First-principles data

| crystal | symmetry | case | theory | remark | computed smallest direct gap [eV] | experiment |
|---|---|---|---|---|---|---|
| HgCdPBr | Pmm2 | [010] axis strained uniaxially by +1.5% | HSE06@PBE | - | 1.826 | - |
| α-germanium(II) telluride | - | pressure: 1.5 GPa | DFT (PBEsol) | - | 0.394 | - |
| beta-YPS | C2/m | [001] axis strained uniaxially by +1.6% | GW (G0W0@PBE) | - | 6.915 | - |
| ZrPbO2Se | P4/mmm | - | DFT (PBE) | - | 1.088 | - |
| titanium(IV) oxide | P4_2/nmc | - | TASK | - | 3.303 | TiO2 (anatase, I41/amd): smallest direct gap 3.5 eV |
| CSiO4 | I41md | +2.4% uniaxial strain along [110], other dimensions held | HSE06@PBE | - | 6.741 | - |
| Al2In4P3As3 | Pmm2 | -3% biaxial (001) strain at constant perpendicular cell length | DFT (PBE) | - | 0.711 | - |
| diantimony trisulfide | R-3m | - | DFT-LDA | doubtful: the gap is so narrow that the bands may be crossed or inverted | 0.120 | Sb2S3 (Pnma): smallest direct gap 1.72 eV (single crystal, optical absorption) |